Relaxed structures from a DFT study of Mn substituting for Ru at the Σ9 (221)[1-10] symmetric tilt grain boundary in CsCl-type RuAl

They can include metastable forms and reference structures, such as a clean host or a free molecule. Learned potentials proposed many of the starting structures, and made any amorphous part.

A slab (Al72MnRu71, net moment 10.3 μB), relaxed in r2SCAN with the first 21 atoms held:
144
Lattice="6.328 6.328 0 -6.328 6.328 0 0 0 36.23" pbc="T T F"
Al -2.109 6.254 15.664
Al 2.109 6.254 15.664
Al 0 12.582 15.664
Ru -4.219 7.867 16.067
Ru 0 7.867 16.067
Ru 4.219 7.867 16.067
Ru -2.109 4.2 17.331
Ru 2.109 4.2 17.331
Al -4.219 5.71 17.33
Al 0 5.71 17.33
Al 4.219 5.71 17.33
Ru 0 10.528 17.331
Al 0 2.807 17.37
Al -2.109 9.135 17.37
Al 2.109 9.135 17.37
Ru -4.219 7.859 18.601
Ru 0 7.859 18.601
Ru 4.219 7.859 18.601
Al -2.109 6.256 18.995
Al 2.109 6.256 18.995
Al 0 12.584 18.995
Ru -4.389 4.894 6.428
Ru 4.389 4.897 6.428
Ru 0.001 5.064 6.437
Al 0.002 0.151 6.764
Al -2.26 6.282 6.779
Al 2.26 6.285 6.778
Mn -0.001 7.682 7.151
Ru -4.237 7.716 7.261
Ru 4.238 7.714 7.262
Al 0 2.762 7.763
Al -2.213 9.108 7.799
Al 2.213 9.106 7.8
Ru -0.001 10.504 8.021
Ru -2.062 4.193 8.115
Ru 2.062 4.194 8.114
Al -4.186 5.636 8.793
Al -0.001 5.577 8.848
Al 4.185 5.636 8.795
Ru -2.069 7.037 9.22
Ru 2.068 7.037 9.221
Ru 0 0.672 9.267
Al -4.221 8.433 9.741
Al 4.22 8.432 9.742
Al -0.001 8.481 9.79
Ru 0 3.478 10.228
Ru -2.112 9.832 10.214
Ru 2.111 9.832 10.214
Al -2.103 4.889 10.676
Al 2.103 4.889 10.676
Al 0 11.21 10.677
Ru -4.218 6.321 11.214
Ru 0 6.338 11.209
Ru 4.219 6.321 11.215
Al 0 1.427 11.772
Al -2.109 7.761 11.767
Al 2.109 7.761 11.767
Ru -2.111 2.81 12.236
Ru 2.11 2.81 12.236
Ru 0 9.144 12.249
Al -0.001 4.192 12.683
Al -2.112 10.516 12.69
Al 2.111 10.516 12.69
Ru -2.111 5.632 13.169
Ru 2.109 5.632 13.169
Ru -0.001 11.959 13.167
Al -4.219 7.006 13.642
Al 0 7.001 13.643
Al 4.218 7.006 13.643
Ru 0.001 2.111 14.406
Ru -2.107 8.435 14.402
Ru 2.108 8.435 14.402
Al -2.112 3.613 14.675
Al 2.113 3.613 14.675
Al 0 9.945 14.683
Ru -4.22 4.899 15.141
Ru 0 4.893 15.142
Ru 4.22 4.899 15.141
Ru -4.219 4.89 19.518
Ru 0 4.891 19.519
Ru 4.219 4.89 19.518
Al -2.109 3.607 19.982
Al 2.109 3.607 19.982
Al 0 9.935 19.983
Ru 0 2.097 20.278
Ru -2.11 8.425 20.279
Ru 2.109 8.425 20.279
Al -4.219 6.988 21.03
Al -0.001 6.989 21.03
Al 4.218 6.988 21.029
Ru -2.11 5.624 21.489
Ru 2.108 5.624 21.489
Ru -0.001 11.952 21.489
Al -0.001 4.188 21.976
Al -2.11 10.516 21.976
Al 2.109 10.516 21.976
Ru -2.11 2.798 22.42
Ru 2.109 2.798 22.42
Ru 0 9.126 22.42
Al 0 1.427 22.899
Al -2.11 7.755 22.899
Al 2.109 7.755 22.899
Ru -4.219 6.322 23.477
Ru -0.001 6.322 23.477
Ru 4.218 6.322 23.477
Al -2.109 4.882 23.955
Al 2.109 4.882 23.955
Al 0 11.21 23.955
Ru 0 3.507 24.444
Ru -2.109 9.835 24.444
Ru 2.109 9.835 24.444
Al -2.109 2.123 24.914
Al 2.109 2.123 24.914
Al 0 8.451 24.914
Ru 0 0.68 25.411
Ru -2.109 7.008 25.411
Ru 2.11 7.008 25.411
Al -4.219 5.586 25.973
Al 0 5.586 25.973
Al 4.219 5.586 25.973
Ru -2.11 4.217 26.448
Ru 2.109 4.217 26.448
Ru 0 10.545 26.448
Al 0 2.788 26.904
Al -2.11 9.116 26.904
Al 2.109 9.116 26.904
Ru -4.219 7.711 27.359
Ru 0 7.711 27.359
Ru 4.218 7.711 27.359
Al -0.001 0.001 27.902
Al -2.11 6.329 27.902
Al 2.109 6.329 27.902
Ru -4.219 4.895 28.494
Ru -0.001 4.895 28.494
Ru 4.218 4.895 28.494
Al -2.109 3.473 28.871
Al 2.109 3.473 28.871
Al 0 9.801 28.871
Ru 0 2.109 29.372
Ru -2.109 8.437 29.372
Ru 2.109 8.437 29.372
Al -4.219 7.091 29.735
Al -0.001 7.091 29.735
Al 4.218 7.091 29.735

A slab (Al72MnRu71, net moment 12.1 μB), relaxed in r2SCAN with the first 21 atoms held:
144
Lattice="6.328 6.328 0 -6.328 6.328 0 0 0 36.23" pbc="T T F"
Al -2.109 6.254 15.664
Al 2.109 6.254 15.664
Al 0 12.582 15.664
Ru -4.219 7.867 16.067
Ru 0 7.867 16.067
Ru 4.219 7.867 16.067
Ru -2.109 4.2 17.331
Ru 2.109 4.2 17.331
Al -4.219 5.71 17.33
Al 0 5.71 17.33
Al 4.219 5.71 17.33
Ru 0 10.528 17.331
Al 0 2.807 17.37
Al -2.109 9.135 17.37
Al 2.109 9.135 17.37
Ru -4.219 7.859 18.601
Ru 0 7.859 18.601
Ru 4.219 7.859 18.601
Al -2.109 6.256 18.995
Al 2.109 6.256 18.995
Al 0 12.584 18.995
Ru -4.22 4.967 6.489
Ru -0.001 4.965 6.487
Ru 4.217 4.965 6.488
Al -0.003 0.102 6.807
Al -2.108 6.43 6.808
Al 2.107 6.429 6.809
Ru -4.22 7.696 7.258
Ru -0.001 7.7 7.258
Ru 4.217 7.698 7.258
Al -0.001 2.72 7.772
Al -2.111 9.048 7.772
Al 2.108 9.048 7.773
Ru -2.111 4.198 8.024
Ru 2.108 4.198 8.025
Ru -0.002 10.526 8.023
Al -4.22 5.649 8.838
Al -0.001 5.649 8.836
Al 4.217 5.649 8.837
Ru -0.001 0.683 9.278
Ru -2.11 7.011 9.278
Ru 2.108 7.011 9.279
Al 2.108 2.109 9.739
Al -0.001 8.437 9.739
Al 4.218 8.437 9.739
Ru -0.001 3.494 10.201
Ru -2.11 9.822 10.201
Ru 2.108 9.821 10.201
Al -2.11 4.873 10.67
Al 2.109 4.873 10.67
Al -0.001 11.201 10.67
Ru -4.219 6.319 11.229
Ru 0 6.318 11.228
Ru 4.219 6.318 11.228
Al 0 1.435 11.774
Al -2.11 7.763 11.774
Al 2.109 7.763 11.774
Ru -2.11 2.812 12.232
Ru 2.109 2.812 12.232
Ru -0.001 9.14 12.232
Al -0.001 4.18 12.684
Al -2.11 10.508 12.684
Al 2.108 10.508 12.684
Ru -2.111 5.631 13.167
Ru 2.108 5.631 13.167
Ru -0.001 11.959 13.167
Al -4.219 7.009 13.649
Al -0.001 7.009 13.649
Al 4.218 7.009 13.649
Ru 0.001 2.11 14.4
Ru -2.108 8.438 14.4
Ru 2.11 8.438 14.4
Al -2.109 3.613 14.674
Al 2.11 3.612 14.673
Al 0 9.94 14.673
Ru -4.219 4.896 15.141
Ru 0 4.896 15.14
Ru 4.219 4.896 15.14
Ru -4.217 4.889 19.52
Ru 0 4.889 19.516
Ru 4.217 4.889 19.52
Al -2.108 3.606 19.988
Al 2.108 3.605 19.988
Al 0 9.935 19.98
Ru 0 2.096 20.282
Ru -2.11 8.427 20.279
Ru 2.11 8.427 20.279
Al -4.214 6.994 21.03
Al 0 6.988 21.025
Al 4.214 6.994 21.03
Ru -2.108 5.623 21.49
Ru 2.107 5.623 21.49
Ru -0.001 11.96 21.467
Al 0 4.168 21.968
Al -2.108 10.517 21.988
Al 2.107 10.517 21.988
Ru -2.117 2.801 22.429
Ru 2.117 2.8 22.43
Ru 0 9.124 22.416
Al 0 1.422 22.916
Al -2.106 7.753 22.911
Al 2.106 7.753 22.912
Ru -4.219 6.324 23.466
Ru 0 6.286 23.457
Ru 4.219 6.324 23.466
Al 0 11.235 23.88
Al -2.124 4.881 23.965
Al 2.124 4.881 23.965
Ru 0 3.507 24.445
Ru -2.06 9.843 24.498
Ru 2.059 9.844 24.498
Al -2.11 2.113 24.923
Al 2.111 2.114 24.923
Al 0 8.378 24.862
Ru 0.001 0.615 25.443
Ru -2.093 7.017 25.421
Ru 2.094 7.016 25.421
Al -4.157 5.634 25.938
Al 4.158 5.633 25.938
Al 0 5.597 25.981
Ru -2.114 4.214 26.456
Ru 2.114 4.214 26.456
Mn 0 10.537 26.482
Al 0 2.788 26.892
Al -2.175 9.063 26.941
Al 2.175 9.062 26.94
Ru -4.237 7.702 27.378
Ru 4.236 7.702 27.379
Ru 0 7.793 27.355
Al -2.114 6.317 27.916
Al 2.112 6.317 27.916
Al 0 0.09 27.963
Ru -4.335 4.873 28.405
Ru 4.334 4.874 28.405
Ru 0 4.883 28.485
Al -2.165 3.498 28.876
Al 2.166 3.498 28.875
Al -0.001 9.746 29.057
Ru 0 2.187 29.385
Ru -2.12 8.395 29.402
Ru 2.12 8.396 29.402
Al 0 7.044 29.727
Al -4.245 7.067 29.744
Al 4.244 7.067 29.744
